First-principles data

Q: What does vdW-DF3-opt2 give for GaBAs2 (Pmc2_1, orthorhombic)?
A: The formation energy from the elements is -0.01 eV atom⁻¹.

Task: estimate the SevenNet-l3i5 (machine-learned potential) result for ZrRhGa (Pnma, orthorhombic).
Answer: formation energy from the elements -0.81 eV atom⁻¹

Q: What does HSE06 give for Ca2VInAl2S8 (P-42m)?
A: The formation energy from the elements is -1.43 eV atom⁻¹.

Q: What does r²SCAN+SOC give for NaLi3ZrSe2S2 (Cmm2, orthorhombic)?
A: The formation energy from the elements is -1.47 eV atom⁻¹.

Q: What does rev-vdW-DF2 give for SnNbSe4 (C2/m, monoclinic)?
A: The formation energy from the elements is -0.53 eV atom⁻¹.

Q: What does RPA@r²SCAN give for AlIn2N2P (Imm2, orthorhombic)?
A: The formation energy from the elements is -0.40 eV atom⁻¹.

In experiments on NbS2 (phase not stated), the formation enthalpy is -356 kJ/mol (298.15 K).
Q: What does MACE-MPA-0 (machine-learned potential) give for 2H-niobium disulfide (P6_3/mmc, hexagonal) (started as trigonal prismatic (2H)) (remark: doubtful: it includes the strain energy of another functional's geometry)?
A: The formation energy from the elements is -1.01 eV atom⁻¹.

Task: estimate the SevenNet-l3i5 (machine-learned potential) result for RuCoSi (P4/nmm, tetragonal).
Answer: formation energy from the elements -0.41 eV atom⁻¹

Q: What does r2SCAN give for Pb4S3Te (Amm2)?
A: The formation energy from the elements is -0.60 eV atom⁻¹.

Task: estimate the r2SCAN result for BeCd3Se2Te2 (Pmm2).
Answer: formation energy from the elements -0.59 eV atom⁻¹

Task: estimate the HSE06 result for Au2InSeS2 (Cc, monoclinic) (remark: doubtful: it includes the strain energy of another functional's geometry).
Answer: formation energy from the elements -0.21 eV atom⁻¹

Task: estimate the PBEsol result for SrSiCl6 (Fm-3m, cubic).
Answer: formation energy from the elements -1.51 eV atom⁻¹